{"formula": "Li2In3Sn3(01-15) surface", "sg": "R-3m", "xc": "DFT (r2SCAN)", "surface energy σ [J/m²]": 0.49}
{"formula": "Be5PdTe6", "sg": "P42/mmc", "xc": "DFT (r2SCAN)", "volume [A^3/atom]": 23.3}
{"formula": "Y2Te3", "sg": "Immm", "xc": "HSE06+D3", "magnetic moment [μB per atom]": 0.00}
{"formula": "GeB2Te", "sg": "I-42d", "case": "temperature: 300", "xc": "hybrid DFT (HSE06)", "maximum directional lattice thermal conductivity κ_lat at T = 300 K (BTE with HSE06 force constants) [W m-1 K-1]": 88.88, "HSE06-BTE average κ_lat at 300 K with no isotope scattering [W m-1 K-1]": 208.07, "four-phonon scattering fraction for heat-carrying phonons at 300 K (BTE, HSE06) [%]": 2.7, "Λ at κ_cum/κL = 0.5 (HSE06 phonon BTE, 300 K) [nm]": 306.6, "lattice thermal conductivity along the a axis at 300 K from the Boltzmann transport equation with HSE06 [W m-1 K-1]": 88.88, "κL along b at 300 K (BTE, HSE06) [W m-1 K-1]": 88.88}
{"formula": "BaLa4O6", "sg": "C2/m", "xc": "r2SCAN, for the best-conducting or the mean polarisation", "energy of the first plasmon for the polarisation of highest conductivity or averaged over polarisations [eV]": 1.94}
{"formula": "BeGa2O4", "sg": "I-42d", "case": "temperature: 300", "xc": "Boltzmann equation in PET-MAD, on a structure that the potential relaxed and DFT didn't", "proportion of lattice thermal conductivity due to interband phonon tunnelling at 300 K (Boltzmann transport, machine-learned interatomic potential) [%]": 1.48, "fractional four-phonon scattering rate Γ4/Γ_tot of heat-carrying phonons at 300 K from the Boltzmann transport equation (BTE) using an ML interatomic potential [%]": 3.7, "mean free path above which phonons carry half of the heat at 300 K (Boltzmann transport, machine-learned potential) [nm]": 91.8, "lattice contribution to the a-axis thermal conductivity at 300 K (MLFF + BTE) [W m-1 K-1]": 23.39, "b-axis lattice thermal conductivity at 300 K (machine-learned interatomic potential, phonon BTE) [W m-1 K-1]": 23.39, "κph ∥ c (300 K, BTE, ML potential) [W m-1 K-1]": 25.82}
{"formula": "La2Ti4O11", "sg": "P63", "xc": "hybrid DFT (HSE06)", "calculated min. direct gap [eV]": 4.37, "calculated fundamental gap including spin–orbit effects [eV]": 4.22}
{"formula": "ordered Ga2Te1.75Se1.25", "sg": "P1", "xc": "r2SCAN+rVV10", "volume [A^3/atom]": 28.7}
{"formula": "PbMo6O12", "sg": "R-3", "case": "(10-10) surface", "xc": "DFT (r2SCAN)", "surface energy σ [J/m²]": 1.34}
{"formula": "K4MgBi2", "sg": "R-3m", "xc": "DFT (r2SCAN)", "formation energy from the elements [eV atom⁻¹]": -0.49}
{"formula": "K2SnCl2F2", "sg": "Pnma", "case": "(201) surface", "xc": "r2SCAN+rVV10", "surface energy σ [J/m²]": 0.23}
{"formula": "ordered Ga0.6Al0.4As(30-1) surface", "sg": "C2", "xc": "DFT (r2SCAN)", "E_vac − E_VBM [eV]": 5.35}
{"formula": "Ce2AuP2O", "sg": "P-1", "xc": "hybrid DFT (HSE06)", "calculated bandgap energy [eV]": 0.37}
{"formula": "Ge5P12Se5(10-1) surface", "sg": "P21/m", "xc": "r2SCAN+rVV10", "remark": "may be polar", "surface energy σ [J/m²]": 0.21}
{"formula": "Li6TaTe4I3", "sg": "R3", "xc": "hybrid DFT (HSE06)", "calculated min. direct gap [eV]": 2.74}
{"formula": "Ni2RhIr2", "sg": "C2/m", "xc": "DFT (r2SCAN)", "magnetic moment [μB per atom]": 0.27}